When the reaction [C2H4S2]H* + MoO2Cl2 → [C2H4S2]MoO2Cl* + HCl at a full inhibitor layer of 1,2-ethanedithiol (bound by ethanedithiol + NH2* → C2H5S2* + NH3; 3.4 per nm²) on amorphous Si3N4, surface groups: 4.3 NH2/nm² + 4.3 NH/nm² (1.16 nm² cell) is calculated with ωB97M-V//r²SCAN+rVV10 (remark: not checked against measurements; its edge-sharing tetrahedra may be unusually reactive; one patch of a glass that a learned potential made; the reference layer relaxed to a lower form; the slab has a lower form), the transition-state energy (relative to the separated reactants) is 0.34 eV, the activation barrier (from the adsorbed state) is 1.09 eV, the reaction energy (from the separated reactants to the adsorbed products) is -0.38 eV and the reaction energy (from the separated reactants to the separated products) is -0.09 eV.
We ran r²SCAN+rVV10 on the reaction [C2F3O2]* + HfCl4 → Cl* + [C2F3O2]HfCl3 at a full inhibitor layer of CF3COOH (bound by CF3COOH + OH* → C2O2F3* + H2O; 3.4 per nm²) on a-SiO2 (4.1 OH/nm²) (1.45 nm² cell) (remark: not checked against measurements; an unconfirmed saddle; one patch of a glass that a learned potential made; the slab has a lower form) and found that its transition-state energy (relative to the separated reactants) is 0.58 eV and its activation barrier (from the adsorbed state) is 1.34 eV.
When the reaction O-H* + Ru(EtCp)2 → O-Ru(EtCp)* + EtCpH (Ru(EtCp)2 = bis(ethylcyclopentadienyl)ruthenium) at a full inhibitor layer of 3-hexyne (bound by hexyne + H* → C6H11*; 2.5 per nm²) on a-HfO2 (6.7 OH/nm²) (1.19 nm² cell) is calculated with rev-vdW-DF2//r²SCAN+rVV10 (remark: not checked against measurements; from a constrained structure, not a true saddle; one patch of a glass that a learned potential made), the transition-state energy (relative to the separated reactants) is 2.08 eV, the activation barrier (from the adsorbed state) is 2.74 eV and the shift of the transition-state energy by the inhibitor (inhibited less uninhibited surface, each at its best site) is 1.26 eV.
We ran optB88-vdW//r²SCAN+rVV10 on the reaction [C6H13S]* + MoO2Cl2 → Cl* + [C6H13S]MoO2Cl at a full inhibitor layer of hexanethiol (bound by HexSH + OH* → C6H13S* + H2O; 4.5 per nm²) on amorphous Al2O3 with 7.2 OH per nm² (1.11 nm² cell) (remark: not checked against measurements; from a constrained structure, not a true saddle; one patch of a glass that a learned potential made; the slab has a lower form) and found that its transition-state energy (relative to the separated reactants) is -0.21 eV and its activation barrier (from the adsorbed state) is 0.30 eV.